crystal & space group & theory & ε$_2$ at 0.5 eV excluding the intraband (Drude) term & ε$_2$ at 0.75 eV excluding the intraband (Drude) term & ε$_2$ at 1 eV excluding the intraband (Drude) term & ε$_2$ at 1.25 eV excluding the intraband (Drude) term & ε$_2$ at 1.5 eV excluding the intraband (Drude) term & ε$_2$ at 2 eV excluding the intraband (Drude) term \\
\hline
rhombohedral BaSr$_2$CaIn$_4$ & R-3m & r2SCAN meta-GGA & 57 & 23 & 17 & 20 & 20 & 12 \\